r²SCAN predicts that zircon-type HfSiO<sub>4</sub> has a calculated E<sub>g</sub> of 5.96 eV. As measured, HfSiO4 (amorphous) has a band gap of 6.0 eV.

GGA-PBEsol predicts that Ac<sub>2</sub>SbTe (space group I4<sub>1</sub>/amd) has a calculated density of 7.94 g/cc and a DOS at the Fermi level of 0.42 per eV per atom.

the study of adsorption in BEEF-vdW (on RPBE's structures) gives a (001)-oriented MgAu<sub>8</sub> surface (space group C2/m) a standard deviation of the oxygen adsorption energy over the BEEF-vdW ensemble of 0.24 eV.

r2SCAN+rVV10 gives SrThSb (space group I4/mmm) a magnetization M of 0.00 μB per atom.

r2SCAN+rVV10 predicts that CsAcTe<sub>2</sub> (space group R-3m) has a formation enthalpy of -1.78 eV per atom.

r²SCAN gives CaSm<sub>2</sub>Pd<sub>2</sub> (space group C2/m) a formation enthalpy of -0.67 eV per atom.

PBEsol gives GaN: GaN with 1 C, 1 Ga and 1 O added, and 2 N removed, in charge state +1, structure 4caa27 an energy relative to the initial configuration of 0.39 eV.

r2SCAN+rVV10 predicts that Lu<sub>3</sub>SbSe<sub>6</sub> (space group C2/c) has a magnetization M of 0.00 μB per atom.

r2SCAN+rVV10 gives Th<sub>3</sub>O<sub>4</sub>Se<sub>2</sub> (space group I4/mmm) a magnetization M of 0.00 μB per atom.

GGA-PBE gives K<sub>3</sub>SrAlO<sub>4</sub> (space group C2) a cell volume per atom of 22.0 A^3/atom.

r²SCAN predicts that ZrPtSi (space group F-43m) has a calculated density of 9.17 g/cc, a decomposition energy ΔE<sub>d</sub> (compound minus competing phases) of 94 meV per atom and an atomization energy per atom of 6.49 eV per atom.

r2SCAN gives BAs, doped with 10^18.4 cm⁻³ Be, grown at 900 °C with anion share 1 (remark: in holes, at the solubility limit) a log10 of the doping limit in cm⁻³ of 19.52.